Computed values

With HSE06 on r2SCAN+rVV10 geometries, we obtain for charge-compensated La/Ge co-doped polar orthorhombic Hf₀.₅Zr₀.₅O₂ (Pca2_1) with La on 6.25% and Ge on 3.12% of cation sites and vacancies on 1.56% of O sites (fully relaxed, single Zr₁₅Hf₁₄La₂GeO₆₃ SQS) (remark: not checked against measurements) a calculated E_g (counting any defect levels) of 4.90 eV.
Calculations on wurtzite AlN doped with 33.3% Sb on the cation sites (fully relaxed, single Al₃₂Sb₁₆N₄₈ SQS) with PBEsol (remark: the same calculation in HSE06 missed its lab check) yield a calculated E_g (counting any defect levels) of 0.37 eV.
Calculations on Gd-Ta co-doped m-HfO₂ (P21/c), 12.5 cat% Gd and 12.5 cat% Ta (fully relaxed, single Hf₂₄Gd₄Ta₄O₆₄ SQS) with HSE06 (remark: not checked against measurements; 4f levels left out) yield a calculated E_g (counting any defect levels) of 5.03 eV.
With HSE06 on r2SCAN+rVV10 geometries, we obtain for TiO₂ in the rutile structure with Al on 2 of the Ti sites and 1 O site left vacant in 16 formula units (lowest-energy configuration found, (110) film under +2% biaxial strain, space group Cm) (remark: not checked against measurements; the rutile cell can't hold a distortion that may lower it; for one orientation of the dopants) a calculated E_g of 3.51 eV.
With HSE06 on r2SCAN+rVV10 geometries, we obtain for Gd-Nb co-doped m-Hf₀.₅Zr₀.₅O₂ (P21/c), 12.5 cat% Gd and 12.5 cat% Nb (fully relaxed, single Hf₁₂Zr₁₂Gd₄Nb₄O₆₄ SQS) (remark: not checked against measurements; 4f levels left out) a calculated E_g (counting any defect levels) of 4.39 eV.
Calculations on wurtzite Al₀.₇₅Sc₀.₂₅N doped with 8.33% B on the cation sites ((0001) film under +1% biaxial strain, one quasirandom Al₃₂Sc₁₂B₄N₄₈ supercell, lowest of the unconstrained polarization-reversal paths found, 48 f.u. reversed) with HSE06 on r2SCAN+rVV10 geometries yield a calculated E_g (at the transition state) of 3.87 eV.
Calculations on polar orthorhombic HfO₂ (space group 29) with a cation-site Si fraction of 6.25% ((111) film, ε_xx = ε_yy = +1%, single SQS cell (Hf₃₀Si₂O₆₄)) with LDA (remark: not checked against measurements) yield a calculated E_g (counting any defect levels) of 4.25 eV.
With HSE06 on r2SCAN+rVV10 geometries, we obtain for perovskite LaScO3 ((110) film at -2% biaxial strain, space group Pnma) (remark: not checked against measurements) a calculated E_g of 5.86 eV.
With HSE06 on r2SCAN+rVV10 geometries, we obtain for (Mg, Zr)-codoped w-AlN with Mg on 8.33% and Zr on 8.33% of cation sites (fully relaxed, single Al₄₀Mg₄Zr₄N₄₈ SQS) (remark: this method missed its lab check) a calculated E_g (counting any defect levels) of 3.73 eV.
With HSE06 on r2SCAN+rVV10 geometries, we obtain for rhombohedral KNbO3 (space group R3m) (remark: one mode may be slightly unstable) a calculated E_g of 3.57 eV.
Calculations on polar orthorhombic (Pca21) Hf0.5Zr0.5O2 with La on 6.25% of the cation sites, Si on 3.12% of the cation sites and compensating vacancies on 1.56% of the O sites (stress-free, one quasi-random Zr15Hf14La2SiO63 cell, lowest unconstrained path found for polarization reversal in 32 formula units) with HSE06 on r2SCAN+rVV10 geometries yield a calculated E_g (at the transition state) of 5.42 eV.
With HSE06, we obtain for ZrO₂ (monoclinic, P21/c) with an overall Sr cation-site occupancy of 6.25%, a compensating O-site vacancy fraction of 3.12% and dopants filling in sequence consecutive cation planes parallel to the polar phase's ac plane (Zr₃₀Sr₂O₆₂ supercell, cell shape and volume relaxed to zero stress) (remark: not checked against measurements) a calculated E_g (counting any defect levels) of 5.20 eV.
With HSE06 on r2SCAN+rVV10 geometries, we obtain for rock salt GaN with Lu on 41.7% of the cation sites (stress-free, one quasi-random Ga28Lu20N48 cell) (remark: this method missed its lab check) a calculated E_g (counting any defect levels) of 2.55 eV.
With HSE06 on r2SCAN+rVV10 geometries, we obtain for polar orthorhombic (Pca21) HfO2 with La on 6.25% of the cation sites, Ce on 3.12% of the cation sites and compensating vacancies on 1.56% of the O sites (stress-free, one quasi-random Hf29La2CeO63 cell, uniform polarization reversal with oxygen crossing the cation planes, through Pbcm) a calculated E_g (at the transition state) of 3.59 eV.
With HSE06 on r2SCAN+rVV10 geometries, we obtain for polar orthorhombic (Pca21) ZrO₂ with Ca on 3.12% of the cation sites and compensating vacancies on 1.56% of the O sites ((001) layer under equibiaxial strain of +2%, one Zr₃₁CaO₆₃ special quasi-random cell, domain-wall-free polarization reversal through the tetragonal phase) (remark: the tetragonal structure is no minimum here, so the path may pass by others) a calculated E_g (at the transition state) of 5.36 eV.
With HSE06 on r2SCAN+rVV10 geometries, we obtain for (Ga, Ta) co-doped anatase TiO₂ (1 Ga_Ti + 1 Ta_Ti in 8 f.u.) (energetically most favorable arrangement found, stress-free cell (P-42m)) (remark: not checked against measurements) a calculated E_g of 3.78 eV.
With HSE06, we obtain for Ba-Nb co-doped m-ZrO₂ (P21/c), 3.12 cat% Ba and 6.25 cat% Nb (fully relaxed, single Zr₂₉Nb₂BaO₆₄ SQS) (remark: not checked against measurements) a calculated E_g (counting any defect levels) of 4.39 eV.
With HSE06, we obtain for Ti-substituted wurtzite Al₀.₇₅Sc₀.₂₅N (cation-site fraction 18.8%) with compensating cation vacancies (cation-site fraction 6.25%) (fully relaxed, single Al₂₄Sc₁₂Ti₉N₄₈ SQS) (remark: this method missed its lab check) a calculated E_g (counting any defect levels) of 2.95 eV.
Calculations on B-doped layered hexagonal GaN (6.25% of cation sites, layers held flat) (fully relaxed, single Ga₄₅B₃N₄₈ SQS) with r2SCAN (remark: the same calculation in HSE06 missed its lab check) yield a calculated E_g (counting any defect levels) of 2.23 eV.
Calculations on Zr-substituted Al₀.₇₅Sc₀.₂₅N in the zinc blende structure, 6.25% of cation sites, charge-balanced by empty cation sites (2.08% of cation sites) (fully relaxed, single Al₃₂Sc₁₂Zr₃N₄₈ SQS) with HSE06 on r2SCAN+rVV10 geometries (remark: this method missed its lab check) yield a calculated E_g (counting any defect levels) of 2.73 eV.
Calculations on rocksalt-structured AlN with substitutional Y at a cation fraction of 25% (fully relaxed, single Al₃₆Y₁₂N₄₈ SQS) with HSE06 on r2SCAN+rVV10 geometries (remark: this method missed its lab check) yield a calculated E_g (counting any defect levels) of 3.19 eV.
Calculations on wurtzite GaN doped with 25% Dy on the cation sites (σ = 0, Ga₃₆Dy₁₂N₄₈ SQS (one configuration), homogeneous P reversal, wurtzite → h-BN-like → inverted wurtzite) with HSE06 on r2SCAN+rVV10 geometries (remark: 4f levels left out) yield a calculated E_g (at the transition state) of 2.17 eV.
With DD-PBE0 on r2SCAN+rVV10 geometries, we obtain for Sc/Sb co-substituted rutile TiO₂ (2 Sc and 2 Sb per 8 f.u., each replacing one Ti) (energetically most favorable arrangement found, stress-free cell (C2/m)) (remark: not checked against measurements) a calculated E_g of 3.56 eV.
Calculations on (In, P) co-doped anatase TiO₂ (1 In_Ti + 1 P_Ti in 8 f.u.) (minimum-energy configuration among those examined, no residual stress, sp. gr. Cm) with DD-PBE0 on r2SCAN+rVV10 geometries (remark: not checked against measurements) yield a calculated E_g of 3.95 eV.
Calculations on charge-compensated Al/Ga co-doped polar orthorhombic ZrO₂ (Pca2_1) with Al on 3.12% and Ga on 3.12% of cation sites and vacancies on 1.56% of O sites (fully relaxed, single Zr₃₀AlGaO₆₃ SQS) with LDA (remark: not checked against measurements) yield a calculated E_g (counting any defect levels) of 3.59 eV.
With HSE06 on r2SCAN+rVV10 geometries, we obtain for Gd-doped monoclinic HfO₂ (P21/c) with Gd on 6.25% of cation sites and charge-compensating vacancies on 1.56% of O sites (epitaxially strained to the (001) plane of the polar phase at +3% biaxial strain, in its own lowest-energy orientation, single Hf₃₀Gd₂O₆₃ SQS) (remark: not checked against measurements; 4f levels left out) a calculated E_g (counting any defect levels) of 5.45 eV.
Calculations on B-doped zinc-blende Al₀.₇₅Sc₀.₂₅N (12.5% of cations replaced) (fully relaxed, single Al₃₀Sc₁₂B₆N₄₈ SQS) with LDA (remark: the same calculation in HSE06 missed its lab check) yield a calculated E_g (counting any defect levels) of 2.00 eV.
With HSE06 on r2SCAN+rVV10 geometries, we obtain for polar orthorhombic (Pca21) HfO2 with Ca on 3.12% of the cation sites and compensating vacancies on 1.56% of the O sites ((111) film at -3% biaxial strain, one quasi-random Hf31CaO63 cell) (remark: not checked against measurements) a calculated E_g (counting any defect levels) of 5.30 eV.
Calculations on polar orthorhombic Hf₀.₅Zr₀.₅O₂ (space group 29) with a cation-site Ce fraction of 6.25% (ε = -3% (biaxial), (001) film, Hf₁₅Zr₁₅Ce₂O₆₄ SQS supercell, uniform P reversal, spacer and polar layers trading places) with HSE06 on r2SCAN+rVV10 geometries yield a calculated E_g (at the transition state) of 4.24 eV.
With HSE06 on r2SCAN+rVV10 geometries, we obtain for monoclinic (P21/c) HfO2 with Er on 6.25% of the cation sites and compensating vacancies on 1.56% of the O sites (clamped to the polar phase's (111) plane at 0% biaxial strain, in its own lowest orientation, one quasi-random Hf30Er2O63 cell) (remark: not checked against measurements; the monoclinic phase is strongly distorted; 4f levels left out) a calculated E_g (counting any defect levels) of 5.51 eV.
Calculations on P42/nmc tetragonal ZrO₂, Nd on 6.25% of cation sites, compensating O vacancies on 1.56% of O sites (fully relaxed, single Zr₃₀Nd₂O₆₃ SQS) with HSE06 (remark: not checked against measurements; 4f levels left out) yield a calculated E_g (counting any defect levels) of 5.60 eV.
Calculations on wurtzite AlN with B on 8.33% of the cation sites ((0001) film at 0% biaxial strain, one quasi-random Al44B4N48 cell) with LDA (remark: the same calculation in HSE06 missed its lab check) yield a calculated E_g (counting any defect levels) of 4.45 eV.